First-principles data

compound & case & theory & remark & result \\
\hline
an O vacancy near the interface of SiO2 on Si(001) (model 2) & 5.2 Å into the amorphous SiO2 from interface 1 & HISS & one site in one model; one charge is only metastable; the same calculation in HSE06 missed its lab check & transition level above valence band of Si (+2/0) -0.38 eV; transition level above valence band of Si (+1/0) -1.43 eV \\
P_Si + H near the Si$_{4}$O$_{5}$N$_{2}$/Si(001) interface & Si side of interface 1, d = 1.0 Å & DFT-r2SCAN & one site in one model; a metastable level in HSE06; the same calculation in HSE06 missed its lab check & transition level above valence band of Si (+2/+1) 0.07 eV \\
interstitial H near the interfaces of the HfO$_{2}$/SiO$_{2}$ stack on Si(001) & interface 4, a-SiO$_{2}$ on the lower Si(001) face, 0.5 Å into the SiO$_{2}$, charge +1: bonded to 1 O, charge -1: bonded to 1 Si & DFT-HSE06 & one site in one model; one charge is only metastable; its rebonding leaves an atom further out short of a bond; its depth differs with its charge; this method missed its lab check & transition level above valence band of Si (+1/0) 1.22 eV; transition level below conduction band of Si (+1/0) -0.09 eV; transition level above valence band of amorphous HfO2 (+1/0) 4.43 eV; transition level below conduction band of amorphous HfO2 (+1/0) 1.12 eV; transition level above valence band of amorphous SiO2 (+1/0) 5.00 eV; transition level below conduction band of amorphous SiO2 (+1/0) 2.47 eV \\
Si vacancy near the interface of ZrO$_{2}$/SiO$_{2}$ on Si (001) & on the Si side, 1.7 Å from interface 1 (SiO$_{2}$ on the top (001) face of Si), site with 4 Si nearest neighbors & DFT-HSE06 & one site in one model; one charge is only metastable; a nearby site is lower; a lower state of another sort isn't counted; the defect moves or rebonds away from this site; includes a wider rearrangement of the stack; this method missed its lab check & transition level above valence band of Si (+2/+1) -0.03 eV; transition level below conduction band of Si (+2/+1) 1.15 eV; transition level above valence band of amorphous SiO2 (+2/+1) 3.94 eV; transition level below conduction band of amorphous SiO2 (+2/+1) 3.53 eV; transition level above valence band of amorphous ZrO2 (+2/+1) 3.07 eV; transition level below conduction band of amorphous ZrO2 (+2/+1) 1.99 eV \\
Pt_Si + H near the Si$_{3}$N$_{4}$/Si(001) interface & Si side of interface 1, d = 3.9 Å & DFT-HSE06 & one site in one model; not checked against measurements & transition level above valence band of Si (+1/0) 0.23 eV; transition level above valence band of Si (0/-1) 0.54 eV \\